Computed values

TiFeCo2Ir2Ga2 (P-4m2), Mössbauer signal from 193Ir nuclei | r²SCAN | quadrupole splitting (Ir) -0.72 mm/s | field gradient Vzz (Ir) -4.15 ×10²¹ V/m² | field gradient's asymmetry (Ir) 0.90